DFT results

1. adsorbate-free Ru(0001), C atom (in C13H17HfO; bonded to 3 C and Hf; one of 2 alike) of reacted Hf(MeCp)2Me(OMe) (split into C13H17HfO (on Ru) and CH3 (on Ru)), coverage = 0.63/nm2: r2SCAN ΔSCF on r2SCAN+rVV10 geometries (remark: its lab check passed, but had no case like this; other products may be lower) C 1s core-level binding energy relative to E_F (calibrated against one experimental peak) 284.74 eV
2. amorphous In-Zn-O with In:Zn = 1:3, O atom (bonded to 2 In and 2 Zn; 3.25 Å from the defect) at an O vacancy holding one H (charge +1; as H on metal; the missing O was bonded to 1 In and 3 Zn; nearest metals Zn at 1.9 Å, Zn at 2.0 Å, In at 2.3 Å, Zn at 2.4 Å and Zn at 3.1 Å): HSE06 on r2SCAN geometries (remark: such values missed their lab check; a learned potential made the glass; the sign means little, as η is near 1) oxygen-17 quadrupolar coupling C_Q -1.51 MHz
3. VH3 + H⁻ channel of DEA to gaseous VH4: PBE0-D3(BJ)//ωB97X-D3(BJ) (remark: not checked against measurements) thermodynamic threshold energy at 0 K 0.98 eV
4. gaseous Mo(PF3)4, name: tetrakis(trifluorophosphine)molybdenum: binary-encounter-Bethe (BEB) theory on Hartree-Fock orbitals with an ωB97M-V threshold (remark: not checked against measurements; Hartree-Fock's electronic state may differ from DFT's) 10 eV total electron ionisation (EI) cross-section 0.358 Å², 12 eV total electron ionisation (EI) cross-section 1.19 Å², 15 eV total electron ionisation (EI) cross-section 2.41 Å², 20 eV total electron ionisation (EI) cross-section 4.81 Å², 30 eV total electron ionisation (EI) cross-section 11.8 Å², 50 eV total electron ionisation (EI) cross-section 19.7 Å²
5. adsorbate-free Rh(111), Si atom (in ISi; bonded to I, and to 3 Rh of the surface) of reacted SiI4 (split into ISi (on Rh) and 3 × I (on Rh)), coverage = 1.01/nm2: PBEsol ΔSCF on r2SCAN+rVV10 geometries (remark: its lab check passed, but had no case like this; other products may be lower) Si 2p3/2 core-level binding energy relative to E_F (calibrated against one experimental peak) 99.57 eV
6. bare Mo(110) substrate, ordered monolayer of the phosphonic acid C11H23O3P (R-PO(OH)2 → RPO3H* + ½ H2, R = undec-10-enyl), Γ = 3.58 molecules nm⁻², 1/cell: BEEF-vdW on rev-vdW-DF2 geometries (remark: not checked against measurements) per-molecule reaction energy ΔE_r (from the uncoated surface and gaseous reactant, ΔE_r < 0 favorable) -2.87 eV, WF of the uncoated surface 4.79 eV
7. gas-phase electron-impact dissociative ionization e + MoCl2I → MoCl2⁺ + I + 2e: CCSD(T)//ωB97X-D3(BJ) (remark: not checked against measurements) thermodynamic threshold energy at 0 K 11.23 eV
8. silylation channel of the gas-phase In(CH3)3 + SiHCl3 reaction leading to In(SiCl3)(CH3)2 + CH4: ωB97M-V//ωB97X-D3(BJ) Eckart tunnelling correction κ for the highest-energy TS at 100 °C 5.8, Eckart tunnelling correction κ for the highest-energy TS at 200 °C 2.6, Eckart tunnelling correction κ for the highest-energy TS at 300 °C 1.9, Eckart tunnelling correction κ for the highest-energy TS at 400 °C 1.5
9. gas-phase dissociative electron attachment e⁻ + PhPO3H2 → C6H6O3P⁻ (SMILES [O]P(=O)(O)c1ccccc1) + H, parent molecule: phenylphosphonic acid: r2SCAN-D4//ωB97X-D3(BJ) (remark: not checked against measurements) thermodynamic threshold energy at 0 K 0.56 eV
10. gaseous Nb(NEt2), name: (diethylamido)niobium: binary-encounter-Bethe (BEB) theory on Hartree-Fock orbitals with an ωB97M-V threshold (remark: not checked against measurements; Hartree-Fock's electronic state may differ from DFT's) maximum total electron-impact ionization cross section 19.3 Å², energy of the electron-impact ionisation cross-section maximum 68 eV
11. gaseous phenol, C atom (bonded to O and 2 C), in the isolated-molecule limit: r2SCAN on r2SCAN+rVV10 geometries ground-state partial charge on C from Bader analysis 0.47 e, Bader charge on core-ionised C, counting the hole's positive charge -0.65 e
12. low-density non-crystalline InGaZnO4 (mass density 4.75 g/cm³), O atom (bonded to 1 In and 2 Ga; 3.35 Å from the defect) at an O vacancy (charge 0; the missing O was bonded to 2 In, 1 Ga and 1 Zn; nearest metals Zn at 1.8 Å, Ga at 1.9 Å, In at 2.6 Å, In at 2.6 Å and Ga at 3.3 Å): r2SCAN meta-GGA (remark: not checked against measurements; a learned potential made the glass; with the core hole its sign may differ) initial-state O 1s core-level binding energy shift relative to the O average in the defect-free film -0.23 eV, initial-state ΔBE(O 1s) vs. the same atom without the defect -0.29 eV
13. a 4-atom Ti cluster on bare GaN(10-10), lowest form found, unreacted with the surface: HSE06+D3(BJ)//r2SCAN+rVV10 (remark: the same calculation in r2SCAN+rVV10 missed its lab check; a much lower form may have been missed; rests on an intact structure that is metastable against reacting with the surface; the flat form isn't level) energy released per atom when isolated adatoms aggregate into the cluster (positive if exothermic) 0.06 eV, average energy per atom needed to remove all atoms of the cluster from the surface to vacuum as free atoms 4.21 eV, splitting energy into 2-atom + 2-atom adsorbed clusters -0.88 eV
14. fluorinated rutile TiO2(110) slab with 5.2 singly coordinated and 5.2 bridge-bonded F atoms per nm² of surface: HSE06 ΔSCF on r2SCAN+rVV10 geometries (remark: its lab check passed, but had no case like this; one of several forms of this termination; the surface is metastable, as it has a lower form; its calibration, in a metal, may not carry over) Ti 2p3/2 core ionization energy at an interior site around 5 Å deep (from the vacuum level, calibrated to one experimental peak) 465.50 eV
15. hydrogen-terminated Si(001)-2×1 surface, in-plane strain +1.5% (positive = tensile), reaction H* + H* → H2(g) (recombinative desorption; both atoms leave one Si atom) with both atoms from the first of two neighbouring top atoms that aren't dimerised (SiH-H and SiH-H), A = 2.44 nm² per surface cell: HSE06-D3(BJ)//r2SCAN+rVV10 (remark: r2SCAN+rVV10 missed its lab check on barriers) energy barrier 1.88 eV, activation energy of the reverse reaction starting from the adsorbed products 0.03 eV
16. free pair of neutral antimony and iridium atoms, lowest-lying state found, rV(r)/(Z_1Z_2) in atomic units: scalar-relativistic r2SCAN (remark: not checked against measurements) screening function at an interatomic distance of 0.4 Å 0.0601, screening function at an interatomic distance of 0.45 Å 0.0470, screening function at an interatomic distance of 0.5 Å 0.0375, screening function at an interatomic distance of 0.6 Å 0.0249, screening function at an interatomic distance of 0.7 Å 0.0167, screening function at an interatomic distance of 0.8 Å 0.0113